First-principles data

Formula, Space group, System, Functional, Remark, Result
bare Ru(0001), -, "band of the skeletal bend at N bonded to two C and two Ru (mixed with the antisymmetric Ru-N stretch of N bonded to two C and two Ru; one mode per cell) at the reacting site after the step Hf(NMe2)4 → Hf(NMe2)3* + NMe2*, 1.0 nm² cell", rev-vdW-DF2, such values missed their lab check in r2SCAN+rVV10; the product may have lower forms, ω_harm 398 cm⁻¹
NH2-terminated α-cristobalite SiO2(101) (4.9 NH2/nm²), -, "band of the rock of NH2 bonded to Hf and Si (2 modes per cell) at the reacting site after the step N-H* + Hf(NEtMe)4 → N-Hf(NEtMe)3* + HNEtMe, lateral cell size 1.6 nm²", r²SCAN+rVV10, "such values missed their lab check in r2SCAN+rVV10; one of several forms of this termination; the product may have lower forms; less sure, as it couples to atoms that were held", intensity-weighted mean harmonic frequency 516 cm⁻¹; vibrational wavenumber in the harmonic approximation with hydrogen exchanged for deuterium 446 cm⁻¹
monoclinic HfO2, P21/c, "carbon replacing oxygen neighboring magnesium replacing hafnium (CO–MgHf), charge +1, at a 3-fold site of O, C1 symmetry, local vibrational mode: the only one", RPBE at r²SCAN's lattice, "its lab check passed, but had no case like this", harmonic vibrational wavenumber 999 cm⁻¹
(0001) surface of β-Si3N4 bearing 6.0 NH2 and 6.0 NH per square nanometer, -, "band of the scissor of NH2 bonded to Si (one mode per cell) at the reacting site after the step N-H* + SiH3(NiPr2) → N-SiH3* + HNiPr2, lateral cell size 1.5 nm²", rev-vdW-DF2, such values missed their lab check in r2SCAN+rVV10; the product may have lower forms, ω_harm 1478 cm⁻¹
"Ge(100)-(2×1), with one OH and one H on each dimer, and every OH on the same side of the row", -, "band of the bend of OH bonded to Ge (the lower in wavenumber of 2 such; one mode per cell) at the reacting site after the step O-H* + Hf(NEtMe)4 → O-Hf(NEtMe)3* + HNEtMe, 1.3 nm² cell", PBEsol, the product may have lower forms, ω_harm 951 cm⁻¹
clean Si(111)-2×2 with adatoms, -, "band of the umbrella of SiH3 bonded to Si (2 modes per cell) at the reacting site after the step Si2H6(g) → SiH3* + SiH3* (at an adatom and the nearest rest atom (bare Si and bare Si)), lateral cell size 1.5 nm²", r²SCAN+rVV10, the product may have lower forms, intensity-weighted mean harmonic frequency 862 cm⁻¹; vibrational wavenumber in the harmonic approximation with hydrogen exchanged for deuterium 640 cm⁻¹
4H-SiC, P63mc, "sulfur replacing carbon neighboring a hydrogen interstitial (S_C–H_i), 4H polytype, charge +1, Cs symmetry, local vibrational mode: the 2nd highest of 3", r²SCAN, -, harmonic vibrational wavenumber 1432 cm⁻¹; harmonic wavenumber with deuterium substituted for the hydrogen atom of the defect 1057 cm⁻¹
ZnO, -, "carbon replacing oxygen (CO), charge -1, Cs symmetry, local vibrational mode: the highest of 3, mainly a stretch of Zn-C", PBEsol at r²SCAN's lattice, "its lab check passed, but had no case like this", harmonic vibrational wavenumber 630 cm⁻¹
β-Ga2O3, -, "aluminum replacing gallium neighboring a hydrogen interstitial (Al_Ga–H_i), charge +1, at a 6-fold site of Ga, Cs symmetry, local vibrational mode: the highest of 2, mainly a stretch of O-H", RPBE at r²SCAN's lattice, -, harmonic vibrational wavenumber 3508 cm⁻¹
hydroxylated bixbyite In2O3(111) surface with 3.4 bridging OH/nm², -, "gain peak (mostly the antisymmetric deformation of CH3 bonded to Si) in the infrared difference spectrum (after less before, reacting groups only, field normal to the surface, 20 cm-1 line width) of the step O-H* + SiMe3(NMe2) → O-SiMe3* + HNMe2, lateral cell size 1.8 nm²", r²SCAN+rVV10, such values missed their lab check in r2SCAN+rVV10; noisy force constants; the product may have lower forms, ω_harm 1464 cm⁻¹
"hydroxylated α-Al2O3(0001), with 15.3 bridging OH per nm²", -, "band of the bend of OH bonded to two Al (mixed with the symmetric N-C stretch of CH3 bonded to N; rock of CH3 bonded to N; the higher in wavenumber of 2 such; 2 modes per cell) at the reacting site after the step O-H* + SiMe2(NMe2)2 → O-SiMe2(NMe2)* + HNMe2, 1.4 nm² cell", rev-vdW-DF2, such values missed their lab check in r2SCAN+rVV10; the product may have lower forms, intensity-weighted mean harmonic frequency 989 cm⁻¹
InP, -, "boron replacing indium (BIn), charge 0, Td symmetry, local vibrational mode: the 2nd highest of 2, 3-fold degenerate, in a phonon gap", r²SCAN, "its lab check passed, but had no case like this", "harmonic vibrational wavenumber 229 cm⁻¹; harmonic vibrational frequency (64-site supercell, single k-point) 231 cm⁻¹; harmonic LVM frequency for ¹⁰B instead of ¹¹B at the defect B site 230 cm⁻¹"
AlN, -, "hafnium replacing aluminum neighboring a native nitrogen interstitial (Hf_Al–N_i), charge -2, Cs symmetry, local vibrational mode: the highest of 3", HSE06 at r²SCAN's lattice, -, "harmonic vibrational frequency (72-site supercell, single k-point) 1073 cm⁻¹"
HfZrO4, Pc, "oxygen vacancy neighboring a hydrogen interstitial (V_O–H_i), polar orthorhombic phase, Hf and Zr in alternate (001) planes, charge -1, at a 4-fold site of O, C1 symmetry, local vibrational mode: the 2nd highest of 2", PBEsol at r²SCAN's lattice, -, harmonic vibrational wavenumber 1139 cm⁻¹
gaseous LaOCl⁻, -, "doublet, anion of: chlorooxolanthanum", ωB97X-D3(BJ), -, "ω_harm (mode 1 of 3, numbered by increasing wavenumber) 126 cm⁻¹; ω_harm (mode 2 of 3, numbered by increasing wavenumber) 267 cm⁻¹; ω_harm (mode 3 of 3, numbered by increasing wavenumber) 758 cm⁻¹"